DFT results

compound & symmetry & system & method & remark & result \\
\hline
UAl & Cmcm, no. 63 & element: Al & r2SCAN, with a core hole & - & mean E_B(Al 2p3/2) with the core hole included 72.07 eV; site-to-site spread in Al 2p3/2 binding energy (max − min) 0.00 eV \\
Y8TiN6 (0001) surface & R-3, no. 148 & - & DFT (PBEsol) & - & work function Φ 4.06 eV \\
PbMn2O6 & P-31m & - & Boltzmann equation in the hybrid HSE06 & without scattering by spins & anisotropy factor κ_lat(max)/κ_lat(min) at room temperature from the BTE with the HSE06 hybrid functional 1.17; smallest eigenvalue of κ_lat (HSE06, phonon BTE, T = 300 K) 17.09 W/(m·K); HSE06 lattice thermal conductivity κ_lat at room temperature, averaged over x, y and z 19.06 W/(m·K) \\
Mg2Si & Fm-3m, no. 225 & - & HSE06 hybrid DFT & - & net magnetization 0.00 μB/atom \\
US2O9 & P-1, no. 2 & - & r2SCAN+rVV10 & - & computed min. direct gap 2.80 eV \\
LaRh2P2 & P4/nmm, no. 129 & - & r2SCAN meta-GGA & - & net magnetization 0.00 μB/atom \\
HfVO4 & P2/c, no. 13 & - & r2SCAN+U, from the elastic constants & - & longitudinal elastic wave velocity of the polycrystalline aggregate 6.96 km s⁻¹; transverse elastic wave velocity v_t of the polycrystalline material 3.62 km s⁻¹; θ_D from the elastic constants C_ij 552 K \\
LiSmMo2O8 & I-4, no. 82 & - & HSE06 hybrid DFT & 4f levels left out & computed min. direct gap 4.76 eV; computed band gap including spin-orbit coupling 4.74 eV \\
ScNbC2 & R-3m, no. 166 & - & r2SCAN meta-GGA & - & electrical resistivity due to phonon scattering at room temperature in the direction of highest conductivity (r²SCAN plus any spin-orbit coupling correction) 25.26 μΩ cm \\
MnCo5Ga4 & R-3m, no. 166 & - & r2SCAN meta-GGA & - & bulk modulus B 181 GPa \\
YNiGe2 & Cmcm, no. 63 & - & r2SCAN meta-GGA & - & heat of formation -0.75 eV per atom \\
K2CdO2 & Pbcn, no. 60 & - & Boltzmann equation in r2SCAN & - & proportion of the phonon thermal conductivity due to interband tunnelling at room temperature in r2SCAN 16.37 %; max-to-min anisotropy ratio of the phonon thermal conductivity at room temperature from r²SCAN BTE calculations 1.76; lattice contribution to the thermal conductivity along the least conducting axis at room temperature, calculated by solving the BTE with the r²SCAN functional 1.37 W/(m·K); mean relative phonon linewidth at room temperature (r2SCAN) 5.6 %; κ_l,avg (300 K, phonon BTE, r2SCAN) 1.85 W/(m·K) \\
Ba2GeO4 & I4/mmm & - & r2SCAN0 & - & V/N 14.6 Å³/atom \\
Ag3NbTe4 & P-43m, no. 215 & - & Meep, on r2SCAN+rVV10 with the gap of HSE06 & - & extinction ratio of the wire-grid polarizer at 365 nm 14.9 dB; wire grid polariser transmission at 365 nm 71 % \\
Be4Te3Se & I-42m & (102) surface & r2SCAN+rVV10 & - & valence band maximum below the vacuum level 5.66 eV \\
quaternary Heusler VFeCoAl & F-43m & - & r2SCAN+DMFT at 600 K with a fixed double counting & - & sensitivity of the electrical resistivity to a factor-of-ten decrease in the assumed scattering rate 42 %; electronic contribution to the thermal conductivity of the paramagnetic phase at 600 K (DMFT) 7.2 W/(m·K) \\